Relaxed structures from a DFT study of vanadium (V, which isn't a vacancy) on Al's site in AlN (P63mc)

They can include metastable forms and reference structures, such as a clean host or a free molecule. Learned potentials proposed many of the starting structures, and made any amorphous part.

A periodic cell (Al79N80V, charge -1, net moment 3 μB), relaxed in HSE06:
160
Lattice="-12.4285 0 0 6.2142 -5.3817 9.9579 -1.5536 13.4542 0" pbc="T T T"
Al -12.424 1.798 0.01
Al -6.218 1.797 0.01
Al -10.875 4.486 0.002
Al -7.766 4.484 0.002
Al -12.433 7.174 0.006
Al -9.317 7.173 0.006
Al -6.214 7.176 0.001
Al -3.107 7.178 0
Al -10.875 9.831 0.004
Al -7.77 9.868 0.002
Al -4.661 9.867 0.002
Al -1.552 9.869 0.002
Al -12.458 12.58 0
Al -9.291 12.579 0
Al -6.214 12.553 0.005
Al -3.108 12.554 0.006
N -11.032 -0.799 1.843
N -7.61 -0.801 1.842
N -4.635 -0.9 1.901
N -1.579 -0.898 1.901
N -9.321 1.808 1.894
N -6.202 1.823 1.907
N -3.109 1.795 1.898
N -0.011 1.825 1.906
N -10.875 4.487 1.902
N -7.761 4.482 1.903
N -4.656 4.494 1.897
N -1.565 4.484 1.898
N -9.3 7.143 1.903
N -0.02 7.142 1.903
N -6.211 7.174 1.902
N -3.11 7.178 1.902
N -10.874 9.682 1.858
N -7.766 9.862 1.902
N -4.661 9.862 1.904
N -1.555 9.863 1.902
V -10.875 11.659 2.416
Al -10.877 0.902 2.493
Al -7.766 0.901 2.493
Al -4.665 0.895 2.482
Al -1.549 0.898 2.482
Al -9.321 3.589 2.487
Al -6.205 3.595 2.491
Al -3.111 3.584 2.486
Al -0.006 3.599 2.488
Al -10.874 6.28 2.486
Al -7.758 6.268 2.494
Al -4.659 6.282 2.489
Al -1.566 6.269 2.491
Al -9.317 8.94 2.494
Al -0.004 8.939 2.493
Al -6.216 8.969 2.491
Al -3.105 8.971 2.491
Al -7.753 11.672 2.488
Al -4.661 11.659 2.494
Al -1.57 11.674 2.488
N -6.21 -1.793 4.393
N -3.108 -1.794 4.394
N -0.005 -1.793 4.393
N -7.764 0.906 4.399
N -4.66 0.896 4.388
N -1.555 0.899 4.388
N 1.549 0.907 4.4
N -9.321 3.589 4.39
N -6.209 3.593 4.395
N -3.111 3.588 4.39
N -0.003 3.594 4.391
N -7.762 6.275 4.396
N -4.66 6.28 4.391
N -1.561 6.276 4.394
N 1.554 6.277 4.39
N -9.317 8.958 4.397
N -6.215 8.968 4.393
N -3.107 8.969 4.393
N -0.004 8.958 4.396
N -9.322 -1.806 4.529
Al -7.779 -0.9 4.978
Al -4.663 -0.897 4.979
Al -1.552 -0.896 4.978
Al 1.564 -0.899 4.979
Al -9.321 1.789 4.979
Al -6.213 1.793 4.976
Al -3.108 1.791 4.974
Al -0.001 1.796 4.977
Al -7.767 4.481 4.978
Al -4.66 4.489 4.985
Al -1.556 4.483 4.977
Al 1.554 4.484 4.977
Al -9.32 7.172 4.98
Al -6.212 7.175 4.985
Al -3.11 7.177 4.985
Al -0.001 7.172 4.979
Al -7.774 9.869 4.976
Al -4.661 9.868 4.976
Al -1.547 9.87 4.976
Al 1.553 9.864 4.989
N -6.217 -3.587 6.877
N -3.107 -3.584 6.871
N 0.003 -3.587 6.877
N 3.107 -3.61 6.902
N -7.754 -0.889 6.895
N -4.658 -0.895 6.881
N -1.555 -0.896 6.88
N 1.539 -0.888 6.895
N -6.21 1.795 6.878
N -3.107 1.791 6.875
N -0.003 1.798 6.88
N 3.107 1.795 6.883
N -7.769 4.481 6.874
N -4.659 4.49 6.888
N -1.553 4.482 6.873
N 1.554 4.483 6.879
N -9.321 7.171 6.878
N -6.21 7.173 6.887
N -3.111 7.174 6.887
N -0.001 7.17 6.877
Al 3.107 -1.796 7.438
Al -6.214 -1.792 7.471
Al -3.107 -1.792 7.468
Al -0.001 -1.793 7.47
Al -7.765 0.898 7.469
Al -4.661 0.898 7.47
Al -1.553 0.897 7.467
Al 1.551 0.899 7.469
Al -6.217 3.586 7.465
Al -3.104 3.584 7.465
Al -0.001 3.589 7.469
Al 3.107 3.587 7.47
Al -7.77 6.274 7.464
Al -4.66 6.28 7.5
Al -1.551 6.274 7.464
Al 1.553 6.278 7.469
Al -6.215 8.977 7.461
Al -3.107 8.977 7.461
Al -0.002 8.964 7.474
Al 3.109 8.965 7.475
N -4.66 -4.466 9.348
N -1.555 -4.467 9.347
N 1.548 -4.488 9.375
N 4.666 -4.487 9.376
N -6.213 -1.79 9.371
N -3.107 -1.787 9.367
N -0.001 -1.792 9.37
N 3.106 -1.795 9.358
N -4.661 0.9 9.371
N -1.55 0.895 9.367
N 1.553 0.902 9.371
N 4.657 0.899 9.369
N -6.226 3.58 9.355
N -3.095 3.579 9.354
N 0.001 3.588 9.37
N 3.105 3.589 9.37
N -7.779 6.272 9.351
N -4.661 6.277 9.418
N -1.542 6.271 9.35
N 1.553 6.277 9.366
Al 1.556 -0.897 9.95
Al -3.107 -3.585 9.956
Al 3.106 -3.588 9.953
Al 4.656 -0.898 9.951

A periodic cell (Al79N80V, charge +1, net moment 1 μB), relaxed in HSE06:
160
Lattice="-12.4285 0 0 6.2142 -5.3817 9.9579 -1.5536 13.4542 0" pbc="T T T"
Al -3.107 1.797 0.002
Al -10.876 4.485 -0.001
Al -7.766 4.486 -0.001
Al -4.66 4.486 0.004
Al -1.555 4.485 0.002
Al -6.213 7.173 0
Al -3.109 7.173 0
N -10.867 -0.882 1.89
N -7.775 -0.882 1.891
N -4.662 -0.892 1.897
N -1.551 -0.892 1.897
N -9.321 1.799 1.9
N -6.212 1.796 1.899
N -3.107 1.795 1.901
N -0.002 1.796 1.898
N -10.876 4.485 1.9
N -7.766 4.484 1.901
N -4.659 4.486 1.903
N -1.555 4.484 1.902
N -9.321 7.171 1.901
N -6.213 7.176 1.903
N -3.107 7.176 1.902
N -0.001 7.171 1.901
N -10.875 9.856 1.919
N -7.767 9.868 1.9
N -4.66 9.87 1.901
N -1.554 9.869 1.9
V -10.875 11.647 2.437
Al -10.878 0.936 2.5
Al -7.765 0.936 2.501
Al -4.658 0.902 2.492
Al -1.556 0.902 2.491
Al -9.321 3.598 2.491
Al -6.211 3.593 2.492
Al -3.108 3.588 2.494
Al -0.003 3.593 2.491
Al -10.876 6.274 2.492
Al -7.762 6.274 2.492
Al -4.66 6.278 2.494
Al -1.559 6.273 2.493
Al -9.286 8.943 2.501
Al -0.036 8.944 2.501
Al -6.207 8.966 2.49
Al -3.114 8.966 2.49
Al -7.742 11.651 2.493
Al -4.661 11.662 2.488
Al -1.579 11.652 2.494
N -9.322 -1.803 4.344
N -6.213 -1.794 4.383
N -3.107 -1.793 4.387
N -0.001 -1.794 4.383
N -7.769 0.897 4.39
N -4.662 0.897 4.391
N -1.553 0.897 4.39
N 1.555 0.897 4.389
N -9.321 3.588 4.39
N -6.214 3.587 4.393
N -3.108 3.588 4.394
N 0 3.588 4.391
N -7.767 6.278 4.393
N -4.661 6.279 4.397
N -1.555 6.278 4.394
N 1.553 6.279 4.391
N -9.319 8.966 4.389
N -6.215 8.97 4.391
N -3.107 8.97 4.391
N -0.003 8.966 4.39
Al -7.748 -0.89 4.978
Al -4.656 -0.894 4.981
Al -1.558 -0.894 4.981
Al 1.533 -0.889 4.978
Al -9.322 1.799 4.986
Al -6.21 1.797 4.984
Al -3.107 1.794 4.981
Al -0.004 1.797 4.983
Al -7.767 4.483 4.981
Al -4.66 4.484 4.983
Al -1.554 4.483 4.981
Al 1.553 4.484 4.981
Al -9.32 7.167 4.983
Al -6.214 7.175 4.982
Al -3.108 7.175 4.982
Al -0.002 7.167 4.983
Al 1.553 9.837 4.983
Al -7.763 9.865 4.983
Al -4.661 9.868 4.979
Al -1.558 9.865 4.983
N -6.215 -3.586 6.879
N -3.107 -3.586 6.879
N 0.001 -3.586 6.879
N 3.107 -3.584 6.87
N -7.773 -0.901 6.868
N -4.662 -0.898 6.878
N -1.551 -0.898 6.878
N 1.559 -0.9 6.868
N -6.216 1.791 6.882
N -3.107 1.792 6.882
N 0.002 1.792 6.88
N 3.107 1.793 6.881
N -7.768 4.483 6.883
N -4.661 4.483 6.89
N -1.552 4.483 6.883
N 1.554 4.484 6.881
N -9.322 7.177 6.881
N -6.214 7.176 6.888
N -3.107 7.176 6.889
N 0.001 7.177 6.881
Al -6.215 -1.793 7.469
Al -3.107 -1.791 7.468
Al 0.001 -1.793 7.469
Al 3.107 -1.794 7.474
Al -7.77 0.896 7.469
Al -4.66 0.896 7.469
Al -1.552 0.896 7.47
Al 1.554 0.897 7.469
Al -6.218 3.584 7.467
Al -3.104 3.584 7.466
Al 0.002 3.586 7.469
Al 3.105 3.587 7.47
Al -7.772 6.277 7.464
Al -4.661 6.278 7.461
Al -1.549 6.276 7.464
Al 1.554 6.277 7.469
Al -6.214 8.975 7.464
Al -3.107 8.975 7.464
Al -0.001 8.97 7.468
Al 3.108 8.971 7.468
N -4.661 -4.479 9.369
N -1.553 -4.479 9.369
N 1.555 -4.482 9.367
N 4.659 -4.482 9.367
N -6.216 -1.791 9.367
N -3.107 -1.791 9.369
N 0.002 -1.791 9.367
N 3.106 -1.793 9.368
N -4.661 0.898 9.37
N -1.552 0.897 9.37
N 1.554 0.895 9.368
N 4.659 0.895 9.368
N -6.215 3.586 9.376
N -3.107 3.587 9.375
N 0.001 3.587 9.37
N 3.106 3.587 9.371
N -7.771 6.278 9.37
N -4.661 6.277 9.385
N -1.551 6.278 9.37
N 1.553 6.279 9.369
Al -4.661 4.473 9.92
Al -6.225 7.183 9.915
Al -3.097 7.183 9.916
Al -6.219 -3.582 9.955
Al -3.107 -3.58 9.954
Al 0.004 -3.582 9.955
Al -6.216 1.786 9.956
Al -3.105 1.787 9.956
Al -1.548 4.482 9.953
Al 1.553 4.484 9.956
Al 4.655 4.482 9.954
Al 0.004 7.179 9.952
Al 3.103 7.179 9.952

A periodic cell (Al79N80V, charge +2), relaxed in HSE06:
160
Lattice="-12.4285 0 0 6.2142 -5.3817 9.9579 -1.5536 13.4542 0" pbc="T T T"
Al -12.479 1.819 0.013
Al -9.271 1.819 0.014
Al -6.201 1.804 0.002
Al -3.121 1.804 0.002
Al -10.874 4.488 0.003
Al -7.764 4.49 0.002
Al -4.661 4.489 0.006
Al -1.558 4.488 0.001
Al -12.428 7.158 0
Al -9.319 7.171 0
Al -6.215 7.175 0.006
Al -3.109 7.17 0.002
Al -10.879 9.81 0.014
Al -1.55 9.81 0.014
Al -7.764 9.862 0.004
Al -4.665 9.862 0.004
Al -9.275 12.589 0.013
Al -3.154 12.589 0.013
N -10.875 -0.897 1.786
N -7.768 -0.894 1.893
N -4.66 -0.896 1.896
N -1.553 -0.895 1.893
N -9.32 1.792 1.893
N -6.215 1.793 1.899
N -3.105 1.793 1.898
N -0.001 1.792 1.893
N -10.875 4.482 1.901
N -7.768 4.483 1.902
N -4.66 4.484 1.905
N -1.553 4.483 1.899
N -9.322 7.176 1.902
N -6.214 7.176 1.911
N -3.105 7.176 1.903
N 0 7.176 1.899
N -10.877 9.866 1.895
N -7.769 9.868 1.903
N -4.659 9.868 1.904
N -1.551 9.866 1.895
Al -7.758 0.903 2.501
Al -4.66 0.899 2.492
Al -1.563 0.903 2.501
Al -10.875 0.954 2.496
Al -9.32 3.6 2.495
Al -6.212 3.589 2.492
Al -3.107 3.589 2.492
Al -0.003 3.6 2.495
Al -10.875 6.277 2.491
Al -7.769 6.277 2.49
Al -4.659 6.276 2.49
Al -1.553 6.276 2.491
Al -9.313 8.961 2.494
Al -6.214 8.97 2.491
Al -3.115 8.961 2.494
Al 0 8.958 2.5
Al -10.826 11.633 2.495
Al -1.602 11.633 2.496
Al -7.757 11.658 2.494
Al -4.671 11.658 2.494
N -9.331 -1.787 4.369
N -6.217 -1.791 4.39
N -3.103 -1.791 4.39
N 0.01 -1.787 4.37
N -7.769 0.897 4.39
N -4.66 0.897 4.389
N -1.552 0.897 4.39
N 1.553 0.887 4.37
N -9.323 3.583 4.392
N -6.215 3.587 4.395
N -3.106 3.586 4.393
N 0.001 3.583 4.389
N -7.772 6.277 4.399
N -4.657 6.279 4.399
N -1.552 6.278 4.393
N 1.552 6.278 4.392
N -9.325 8.973 4.393
N -6.214 8.975 4.398
N -3.103 8.974 4.394
N 0 8.971 4.39
Al -6.214 7.175 4.948
Al -7.768 -0.893 4.981
Al -4.66 -0.893 4.98
Al -1.554 -0.892 4.982
Al 1.553 -0.895 4.991
Al -9.32 1.792 4.983
Al -6.212 1.791 4.98
Al -3.108 1.794 4.981
Al -0.003 1.794 4.983
Al -7.769 4.478 4.973
Al -4.658 4.478 4.971
Al -1.552 4.482 4.979
Al 1.551 4.483 4.98
Al -9.329 7.177 4.972
Al -3.1 7.176 4.972
Al 0 7.173 4.98
Al -7.772 9.872 4.973
Al -4.656 9.872 4.973
Al -1.549 9.867 4.98
Al 1.549 9.867 4.98
N -6.213 -3.589 6.887
N -3.108 -3.589 6.888
N 0.001 -3.582 6.876
N 3.106 -3.583 6.876
N -7.77 -0.9 6.877
N -4.66 -0.899 6.879
N -1.551 -0.899 6.878
N 1.554 -0.896 6.878
N -6.215 1.791 6.88
N -3.106 1.793 6.882
N 0.003 1.791 6.878
N 3.105 1.792 6.879
N -7.768 4.486 6.889
N -4.661 4.486 6.889
N -1.552 4.483 6.881
N 1.553 4.484 6.88
N -9.32 7.177 6.888
N -6.214 7.175 6.872
N -3.108 7.177 6.888
N 0 7.177 6.882
Al -7.77 6.278 7.393
Al -4.659 6.278 7.392
Al -6.214 8.971 7.393
Al -6.214 -1.786 7.463
Al -3.106 -1.786 7.463
Al 0.002 -1.79 7.474
Al 3.105 -1.79 7.473
Al -7.77 0.895 7.466
Al -4.659 0.896 7.467
Al -1.551 0.897 7.468
Al 1.552 0.898 7.475
Al -6.214 3.577 7.459
Al -3.1 3.583 7.463
Al 0 3.584 7.468
Al 3.1 3.583 7.463
Al -1.548 6.273 7.461
Al 1.548 6.274 7.461
Al -3.098 8.976 7.459
Al 0 8.972 7.465
Al 3.098 8.976 7.459
N -4.661 -4.553 9.386
N -1.55 -4.482 9.364
N 1.553 -4.487 9.366
N 4.657 -4.482 9.363
N -6.209 -1.801 9.366
N -3.112 -1.801 9.367
N 0 -1.791 9.371
N 3.106 -1.792 9.37
N -4.659 0.896 9.369
N -1.554 0.899 9.37
N 1.553 0.9 9.373
N 4.66 0.897 9.367
N -6.214 3.585 9.365
N -3.111 3.597 9.368
N 0 3.589 9.372
N 3.111 3.596 9.368
N -7.709 6.314 9.387
N -4.72 6.314 9.387
N -1.562 6.276 9.366
N 1.562 6.276 9.366
V -6.215 7.176 9.934
Al 0 7.177 9.955

A periodic cell (Al79N80V, charge +2), relaxed in HSE06:
160
Lattice="-12.4285 0 0 6.2142 -5.3817 9.9579 -1.5536 13.4542 0" pbc="T T T"
Al -3.107 1.797 0.005
Al -4.659 4.485 0.007
Al -1.554 4.485 0.005
Al -6.211 7.172 0
Al -3.109 7.171 0.001
N -10.816 -0.932 1.918
N -7.826 -0.932 1.919
N -4.668 -0.893 1.897
N -1.544 -0.893 1.897
N -9.321 1.797 1.896
N -6.217 1.785 1.899
N -3.106 1.793 1.903
N 0.004 1.785 1.897
N -10.876 4.486 1.899
N -7.767 4.484 1.9
N -4.659 4.481 1.905
N -1.552 4.483 1.903
N -9.327 7.183 1.899
N -6.212 7.173 1.903
N -3.106 7.172 1.903
N 0.005 7.183 1.899
N -10.875 9.936 1.919
N -7.764 9.865 1.897
N -4.66 9.87 1.9
N -1.556 9.865 1.897
Al -4.656 0.902 2.495
Al -1.557 0.902 2.495
Al -10.871 0.954 2.503
Al -7.771 0.954 2.504
Al -9.321 3.605 2.49
Al -6.212 3.593 2.492
Al -3.106 3.588 2.496
Al -0.001 3.592 2.491
Al -10.876 6.275 2.493
Al -7.763 6.275 2.489
Al -4.66 6.274 2.495
Al -1.557 6.273 2.492
Al -9.27 8.944 2.503
Al -0.05 8.945 2.504
Al -6.2 8.96 2.49
Al -3.12 8.959 2.49
Al -7.721 11.63 2.503
Al -1.6 11.63 2.503
V -10.874 11.661 2.466
Al -4.66 11.66 2.487
N -9.321 -1.793 4.276
N -6.214 -1.795 4.383
N -3.107 -1.794 4.386
N 0.001 -1.795 4.383
N -7.77 0.898 4.383
N -4.662 0.896 4.392
N -1.552 0.896 4.391
N 1.556 0.898 4.382
N -9.321 3.587 4.388
N -6.216 3.587 4.392
N -3.106 3.587 4.396
N 0.001 3.587 4.39
N -7.768 6.28 4.391
N -4.66 6.279 4.4
N -1.552 6.28 4.392
N 1.554 6.281 4.39
N -9.32 8.972 4.384
N -6.215 8.971 4.39
N -3.106 8.971 4.391
N -0.001 8.972 4.384
Al -7.719 -0.868 4.986
Al -4.649 -0.892 4.984
Al -1.564 -0.892 4.985
Al 1.505 -0.868 4.986
Al -9.322 1.805 4.99
Al -6.205 1.802 4.985
Al -3.106 1.795 4.983
Al -0.009 1.803 4.985
Al -7.768 4.485 4.98
Al -4.659 4.482 4.98
Al -1.553 4.483 4.981
Al 1.553 4.485 4.981
Al -9.32 7.163 4.983
Al -6.215 7.175 4.979
Al -3.106 7.174 4.98
Al -0.001 7.163 4.984
Al 1.554 9.811 4.985
Al -7.759 9.862 4.99
Al -4.66 9.867 4.98
Al -1.562 9.862 4.99
N -6.215 -3.586 6.881
N -3.106 -3.586 6.883
N 0.002 -3.586 6.881
N 3.108 -3.576 6.859
N -7.777 -0.903 6.86
N -4.663 -0.898 6.878
N -1.55 -0.899 6.879
N 1.564 -0.903 6.859
N -6.218 1.79 6.882
N -3.106 1.791 6.883
N 0.004 1.79 6.879
N 3.107 1.792 6.879
N -7.769 4.484 6.884
N -4.661 4.48 6.889
N -1.55 4.484 6.885
N 1.555 4.485 6.88
N -9.323 7.18 6.881
N -6.217 7.178 6.888
N -3.103 7.178 6.888
N 0.003 7.18 6.881
Al -4.66 6.278 7.437
Al -6.213 -1.793 7.471
Al -3.106 -1.79 7.469
Al 0 -1.794 7.472
Al 3.107 -1.793 7.481
Al -7.771 0.898 7.472
Al -4.66 0.896 7.469
Al -1.551 0.896 7.471
Al 1.555 0.899 7.473
Al -6.22 3.583 7.462
Al -3.101 3.583 7.461
Al 0.004 3.585 7.468
Al 3.104 3.587 7.469
Al -7.773 6.277 7.462
Al -1.547 6.276 7.462
Al 1.554 6.277 7.469
Al -6.213 8.975 7.463
Al -3.107 8.975 7.463
Al -0.001 8.971 7.47
Al 3.109 8.971 7.47
N -4.66 -4.485 9.378
N -1.554 -4.485 9.378
N 1.557 -4.481 9.367
N 4.658 -4.481 9.366
N -6.217 -1.792 9.367
N -3.107 -1.791 9.369
N 0.003 -1.793 9.368
N 3.107 -1.793 9.368
N -4.661 0.898 9.369
N -1.553 0.898 9.371
N 1.554 0.892 9.368
N 4.661 0.894 9.369
N -6.214 3.589 9.378
N -3.108 3.59 9.378
N 0.002 3.586 9.37
N 3.107 3.585 9.37
N -7.767 6.279 9.377
N -4.661 6.28 9.361
N -1.554 6.28 9.378
N 1.554 6.279 9.371
Al -3.107 -3.576 9.95
Al -4.66 4.483 9.882
Al -1.544 4.479 9.949
Al 4.652 4.479 9.949
Al -6.216 7.177 9.883
Al -3.105 7.177 9.883
Al -6.221 -3.583 9.952
Al 0.008 -3.582 9.953
Al -4.662 -0.895 9.956
Al -1.551 -0.894 9.956
Al -6.214 1.786 9.953
Al -3.106 1.787 9.952
Al 1.554 4.483 9.955
Al 0.006 7.181 9.951
Al 3.102 7.181 9.95

A periodic cell (Al79N80V, charge +1, net moment 1 μB), relaxed in HSE06:
160
Lattice="-12.4285 0 0 6.2142 -5.3817 9.9579 -1.5536 13.4542 0" pbc="T T T"
Al -3.108 1.796 0.002
Al -7.766 4.485 0
Al -4.66 4.486 0.004
Al -1.555 4.485 0.002
Al -6.212 7.173 0.001
Al -3.108 7.173 0
Al -4.66 9.865 -0.001
N -10.884 -0.892 1.919
N -7.758 -0.912 1.891
N -4.659 -0.895 1.899
N -1.556 -0.894 1.899
N -9.319 1.793 1.899
N -6.213 1.791 1.898
N -3.107 1.795 1.902
N -0.003 1.796 1.899
N -10.875 4.483 1.9
N -7.765 4.482 1.901
N -4.659 4.483 1.903
N -1.554 4.485 1.902
N -9.319 7.172 1.9
N -6.211 7.173 1.903
N -3.106 7.174 1.902
N 0.003 7.175 1.899
N -10.858 9.865 1.89
N -7.761 9.863 1.901
N -4.658 9.867 1.902
N -1.552 9.865 1.9
V -10.886 11.668 2.438
Al -10.88 0.941 2.501
Al -7.763 0.924 2.494
Al -4.657 0.899 2.492
Al -1.557 0.901 2.493
Al -9.319 3.596 2.49
Al -6.211 3.59 2.492
Al -3.107 3.589 2.493
Al -0.003 3.594 2.491
Al -10.873 6.275 2.491
Al -7.762 6.274 2.491
Al -4.659 6.276 2.494
Al -1.555 6.276 2.491
Al -9.289 8.947 2.501
Al -6.205 8.962 2.492
Al -3.112 8.962 2.491
Al -0.02 8.952 2.494
Al -7.734 11.643 2.501
Al -1.593 11.642 2.502
Al -4.661 11.659 2.49
N -9.33 -1.788 4.344
N -6.216 -1.795 4.39
N -3.109 -1.794 4.39
N -0.005 -1.794 4.39
N -7.769 0.899 4.383
N -4.662 0.896 4.39
N -1.554 0.897 4.391
N 1.551 0.902 4.389
N -9.321 3.588 4.389
N -6.214 3.588 4.393
N -3.108 3.588 4.394
N 0 3.589 4.39
N -7.767 6.28 4.393
N -4.66 6.279 4.397
N -1.554 6.28 4.392
N 1.554 6.28 4.39
N -9.321 8.971 4.391
N -6.215 8.969 4.393
N -3.107 8.969 4.392
N -0.001 8.97 4.384
Al -7.753 -0.882 4.978
Al -4.657 -0.894 4.984
Al -1.562 -0.893 4.984
Al 1.527 -0.881 4.983
Al -9.322 1.8 4.984
Al -6.21 1.797 4.981
Al -3.108 1.795 4.981
Al -0.007 1.8 4.984
Al -7.768 4.485 4.98
Al -4.66 4.484 4.982
Al -1.554 4.485 4.98
Al 1.553 4.485 4.98
Al -9.321 7.17 4.983
Al -6.214 7.175 4.982
Al -3.107 7.175 4.982
Al 0 7.17 4.98
Al 1.549 9.846 4.978
Al -7.764 9.864 4.986
Al -4.661 9.867 4.981
Al -1.558 9.864 4.984
N -6.215 -3.587 6.882
N -3.107 -3.587 6.882
N 0.002 -3.587 6.88
N 3.107 -3.582 6.868
N -7.773 -0.9 6.868
N -4.662 -0.898 6.881
N -1.553 -0.898 6.881
N 1.557 -0.899 6.87
N -6.216 1.791 6.879
N -3.107 1.792 6.881
N 0.001 1.792 6.881
N 3.107 1.793 6.879
N -7.769 4.485 6.882
N -4.661 4.484 6.889
N -1.551 4.484 6.881
N 1.554 4.484 6.88
N -9.322 7.177 6.881
N -6.215 7.176 6.889
N -3.106 7.176 6.889
N 0.002 7.178 6.879
Al -6.215 -1.792 7.469
Al -3.108 -1.792 7.47
Al 0 -1.793 7.47
Al 3.106 -1.793 7.474
Al -7.77 0.897 7.469
Al -4.66 0.897 7.469
Al -1.553 0.897 7.471
Al 1.554 0.898 7.471
Al -6.218 3.584 7.464
Al -3.102 3.584 7.464
Al 0.003 3.587 7.469
Al 3.105 3.587 7.469
Al -7.772 6.277 7.466
Al -4.661 6.278 7.461
Al -1.548 6.276 7.463
Al 1.554 6.277 7.468
Al -6.214 8.974 7.467
Al -3.107 8.974 7.465
Al 0.001 8.971 7.468
Al 3.106 8.971 7.468
N -4.662 -4.483 9.375
N -1.553 -4.481 9.37
N 1.556 -4.484 9.367
N 4.658 -4.483 9.368
N -6.217 -1.791 9.367
N -3.107 -1.793 9.37
N 0.002 -1.793 9.368
N 3.107 -1.793 9.368
N -4.66 0.898 9.37
N -1.552 0.896 9.37
N 1.555 0.895 9.368
N 4.66 0.895 9.368
N -6.217 3.586 9.37
N -3.103 3.586 9.37
N 0.002 3.586 9.37
N 3.107 3.586 9.37
N -7.769 6.279 9.375
N -4.663 6.28 9.385
N -1.55 6.277 9.369
N 1.554 6.278 9.369
Al -4.659 4.472 9.916
Al -6.225 7.182 9.92
Al -3.095 7.181 9.916
Al -6.221 -3.582 9.955
Al -3.106 -3.582 9.954
Al 0.005 -3.584 9.954
Al -4.662 -0.896 9.957
Al -6.215 1.788 9.954
Al -3.104 1.788 9.955
Al -1.547 4.481 9.954
Al 4.656 4.48 9.954
Al 0.005 7.177 9.954
Al 3.101 7.179 9.954

A periodic cell (Al79N80V, net moment 2 μB), relaxed in HSE06:
160
Lattice="-12.4285 0 0 6.2142 -5.3817 9.9579 -1.5536 13.4542 0" pbc="T T T"
Al -12.431 1.798 -0.001
Al -6.212 1.798 -0.001
Al -10.875 4.485 0
Al -7.766 4.484 0
Al -12.432 7.171 -0.001
Al -9.318 7.171 -0.001
Al -6.214 7.175 0
Al -3.108 7.176 0
Al -4.661 9.866 0
N -10.951 -0.852 1.876
N -7.691 -0.853 1.876
N -4.647 -0.896 1.898
N -1.567 -0.895 1.898
N -9.321 1.794 1.901
N -6.203 1.808 1.899
N -3.108 1.797 1.899
N -0.01 1.809 1.899
N -10.875 4.482 1.9
N -7.764 4.481 1.902
N -4.658 4.49 1.9
N -1.559 4.485 1.899
N -9.313 7.157 1.899
N -6.213 7.174 1.902
N -3.108 7.176 1.901
N -0.008 7.158 1.9
N -10.874 9.776 1.875
N -7.767 9.865 1.902
N -4.661 9.865 1.902
N -1.554 9.866 1.901
V -10.875 11.66 2.43
Al -10.89 0.919 2.492
Al -7.752 0.919 2.492
Al -4.658 0.898 2.487
Al -1.556 0.899 2.487
Al -9.321 3.589 2.488
Al -6.208 3.594 2.491
Al -3.109 3.588 2.489
Al -0.005 3.595 2.489
Al -10.875 6.274 2.488
Al -7.762 6.271 2.492
Al -4.659 6.28 2.491
Al -1.56 6.273 2.491
Al -9.31 8.944 2.492
Al -0.011 8.945 2.492
Al -6.213 8.967 2.491
Al -3.108 8.968 2.491
Al -7.744 11.662 2.492
Al -4.661 11.659 2.491
Al -1.578 11.662 2.492
N -9.322 -1.794 4.435
N -6.211 -1.794 4.391
N -3.107 -1.794 4.391
N -0.004 -1.793 4.391
N -7.766 0.901 4.391
N -4.66 0.897 4.389
N -1.554 0.898 4.389
N 1.551 0.902 4.391
N -9.321 3.588 4.389
N -6.211 3.59 4.393
N -3.109 3.588 4.392
N -0.001 3.59 4.389
N -7.765 6.278 4.393
N -4.66 6.28 4.393
N -1.557 6.278 4.393
N 1.553 6.278 4.389
N -9.32 8.965 4.39
N -6.214 8.968 4.392
N -3.107 8.969 4.392
N -0.002 8.966 4.39
Al -7.764 -0.894 4.983
Al -4.659 -0.896 4.981
Al -1.555 -0.896 4.98
Al 1.55 -0.894 4.983
Al -9.322 1.794 4.979
Al -6.212 1.795 4.979
Al -3.107 1.793 4.977
Al -0.002 1.796 4.98
Al -7.768 4.483 4.978
Al -4.66 4.487 4.984
Al -1.554 4.484 4.978
Al 1.553 4.484 4.978
Al -9.321 7.173 4.979
Al -6.213 7.175 4.983
Al -3.109 7.175 4.983
Al 0 7.173 4.979
Al -7.769 9.866 4.979
Al -4.661 9.867 4.978
Al -1.553 9.867 4.979
Al 1.553 9.861 4.983
N -6.216 -3.587 6.878
N -3.107 -3.586 6.877
N 0.002 -3.587 6.878
N 3.107 -3.593 6.884
N -7.764 -0.895 6.883
N -4.66 -0.897 6.881
N -1.554 -0.897 6.88
N 1.55 -0.894 6.884
N -6.213 1.793 6.878
N -3.107 1.792 6.877
N -0.001 1.795 6.88
N 3.107 1.794 6.879
N -7.769 4.483 6.877
N -4.66 4.487 6.888
N -1.552 4.483 6.877
N 1.554 4.483 6.878
N -9.322 7.174 6.878
N -6.212 7.174 6.887
N -3.109 7.175 6.887
N 0.001 7.174 6.878
Al -6.214 -1.793 7.469
Al -3.107 -1.793 7.469
Al 0 -1.793 7.469
Al 3.107 -1.794 7.461
Al -7.768 0.898 7.469
Al -4.66 0.897 7.469
Al -1.553 0.896 7.468
Al 1.553 0.898 7.47
Al -6.217 3.585 7.465
Al -3.103 3.585 7.465
Al 0.001 3.587 7.469
Al 3.106 3.587 7.468
Al -7.771 6.276 7.464
Al -4.66 6.279 7.482
Al -1.55 6.276 7.464
Al 1.554 6.277 7.467
Al -6.215 8.974 7.464
Al -3.106 8.974 7.464
Al 0 8.968 7.469
Al 3.107 8.968 7.469
N -4.662 -4.475 9.361
N -1.552 -4.475 9.361
N 1.553 -4.485 9.369
N 4.661 -4.485 9.369
N -6.215 -1.791 9.368
N -3.107 -1.792 9.37
N 0.001 -1.792 9.368
N 3.106 -1.794 9.365
N -4.661 0.897 9.369
N -1.551 0.895 9.368
N 1.554 0.899 9.37
N 4.658 0.897 9.368
N -6.221 3.582 9.362
N -3.1 3.582 9.362
N 0.001 3.587 9.369
N 3.106 3.588 9.369
N -7.775 6.275 9.361
N -4.661 6.279 9.403
N -1.546 6.275 9.361
N 1.553 6.277 9.366
Al -4.661 4.46 9.944
Al -6.235 7.188 9.944
Al -3.087 7.188 9.944
Al -3.107 -3.586 9.956
Al 3.107 -3.587 9.956
Al 1.555 -0.896 9.956
Al 4.658 -0.897 9.956
Al -1.552 4.483 9.957
Al 4.659 4.484 9.956
Al 0.003 7.175 9.956
Al 3.104 7.175 9.956
